Calculated properties

## rhombohedral Co3NiS4 in R3m
r2SCAN+rVV10 results
V/N: 14.7 Å3/atom

## MnScO3 in P63cm
r2SCAN+U results
stabilization energy of the most stable spin configuration found, collinear or not, relative to the trial's own configuration: 7.4 meV per magnetic atom
frozen-geometry noncollinear (NCL) energy gain: 7.5 meV per magnetic atom
∠(S_i, S_j) for the closest spins that are neither parallel nor antiparallel: 120 °
E(lowest collinear) − E(noncollinear): 7.4 meV per magnetic atom
noncoplanar stabilization energy relative to the most stable coplanar or collinear spin configuration: 0.0 meV per magnetic atom
E_FM − E_min (minimum over collinear and non-collinear orders): 69 meV per magnetic atom